| Crystal | Space group | System | experiment | Theory | Remark | Result |
|---|---|---|---|---|---|---|
| AlInN2 | P-4m2 | under uniaxial strain of +3% in the [100] direction | Al0.5In0.5N (alloy, wurtzite, P63mc): optical gap = 2.56 eV (film, sputtered on sapphire, degenerate n-type 10^20-10^21 cm-3, Burstein-Moss shifted) | r2SCANh | - | calculated bandgap 2.07 eV |
| Al3Ga2PAs4 | Imm2 | - | - | DD-PBE0 | - | calculated direct gap E_g,dir 2.006 eV |
| antiperovskite Ni3ZnC | - | - | - | TM | - | average DOS within approximately ±0.4 eV of the Fermi level 0.702 states/eV per atom |
| Li4NI | R-3m | at the lattice parameters of Li4NBr | - | LAK | - | calculated direct gap E_g,dir 2.764 eV |
| ZrO2 | Pbca | - | ZrO2 (phase not stated): static permittivity = 24 (approximate, gate dielectric) | r²SCAN | - | static dielectric constant 21.6 |
| Ca2MgSe3 | P-3m1 | - | - | PBEsol | - | formation energy -1.77 eV atom⁻¹ |
| BaMg2Pt | R3m | - | - | LDA | - | average DOS within approximately ±0.2 eV of the Fermi level 0.611 states/eV per atom; average Fermi velocity 4.617 10⁵ m/s |
| Nb3TiCN2 | Immm | - | - | r²SCAN | - | calculated bandgap 0.00 eV |
| KGe2H3O5 | P1 | - | - | optB88-vdW | - | calculated direct gap E_g,dir 1.567 eV |
| La2YCd3 | P-3m1 | - | - | LDA | doubtful: it includes the strain energy of another functional's geometry | mixing energy relative to LaCd and YCd in the Pm-3m structure 24.98 meV/atom |
| Sr3Al2S6 | I4/mmm | - | - | r²SCAN | - | volume per atom 23.3 A^3/atom |
| In3AlAs4 | P3m1 | - | - | PET-OMAD-S (machine-learned potential) | - | volume per atom 26.9 A^3/atom |
| Zn2SnSiAs4 | I-42m | - | - | TPSS | doubtful: it includes the strain energy of another functional's geometry | formation energy -0.14 eV atom⁻¹ |
| K2CaCl4 | C2/m | under biaxial strain of -1% in the (010) plane | - | LDA | - | strain-induced change in total energy 0.835 meV/atom; mean in-plane stress (negative in compression) -0.436 GPa |
| NaScGeBr3Cl3 | P1 | - | - | MVS | - | directional harmonic mean hole mass ⟨1/m_h*⟩⁻¹ 1.445 m_0 |
| CaLaAu2As2 | P-3m1 | - | - | r²SCAN | - | average DOS within approximately ±0.2 eV of the Fermi level 0.365 states/eV per atom |
| Cd3Hg2S5 | R3m | under uniaxial strain of -3% in the [0001] direction, other dimensions fixed | - | SevenNet-l3i5+D3(BJ) (machine-learned potential) | without LO-TO splitting | highest optical phonon frequency at Γ 296 1/cm |
| TiNb2N3 | Cm | - | - | revTPSS | - | average DOS within approximately ±0.2 eV of the Fermi level 0.536 states/eV per atom |
| Cu2ZnGa2Se5 | Cm | - | - | PBEsol | - | lowest zone-center optical phonon frequency (negative if imaginary) 47.56 1/cm |
| Mg2AuGa3 | Pmm2 | - | - | rMS-RPBEl | doubtful | average DOS within approximately ±0.2 eV of the Fermi level 0.310 states/eV per atom |
| AuIn2 | Fm-3m | -0.75% uniaxial strain along [110] | - | SOGGA11 | - | lowest zone-center optical phonon frequency (negative if imaginary) 120.0 1/cm |
| HgIn2PbCl4 | C2/m | - | - | r²SCAN | - | unit cell dimension a 13.21 Å; lattice parameter b 4.378 Å; cell parameter along the c axis 9.033 Å; ρ_calc 5.379 g/cc; mean nearest-neighbour (NN) spacing 2.967 Å; β angle of the conventional unit cell 112.9 degrees |
| SO2 | Ima2 | - | - | ωB97X | - | calculated bandgap 10.18 eV |
| BiNbO4 | Cmc2_1 | under biaxial strain of +2% in the (001) plane | unstrained BiNbO4 (phase not stated): band gap = 2.6 eV | r²SCAN | - | calculated bandgap 2.66 eV |
| AlGa3P2N2 | I4/mmm | - | - | PET-OMAD-S (machine-learned potential) | - | highest Γ-point phonon frequency of the simulation cell 455.6 1/cm |
| CdZnS2 | P6_3mc | - | - | TPSS | - | calculated bandgap 1.56 eV |
| Y2RuCoZn | Imm2 | - | - | TM | - | calculated bandgap 0.00 eV |
| MgCd2Zn5S8 | P3m1 | - | - | PBEsol | - | m_e* 0.17 m_0 |
| LiHfRhSi | F-43m | - | - | LDA | - | second-order elastic constant C44 113.6 GPa; ν (Hill average) 0.295; longitudinal wave speed c_L in a polycrystal 5.455 km s⁻¹; isotropic aggregate V_S 2.944 km s⁻¹; Debye temperature Θ_D from the average sound velocity 407.0 K |
| CuAl2-type CuIn2 | I4/mcm | - | - | PBEsol | without LO-TO splitting | highest optical phonon frequency at Γ 182 1/cm |
| Mg4ZnAl | I422 | - | - | PBEsol | - | product of resistivity and electron mean free path along the c direction 9.965 10⁻¹⁶ Ω m² |
| SrAu2GaSn | I-4m2 | - | - | HSE06 | - | formation energy -0.52 eV atom⁻¹ |